Calculated properties

compound	symmetry	theory	remark	energy of mixing from ZrCoSi and ZrNiSi in the Pnma structure [meV/atom]
Zr$_2$CoNiSi$_2$	Pmc2$_1$	MS-PBEl	doubtful: it includes the strain energy of another functional's geometry	8.541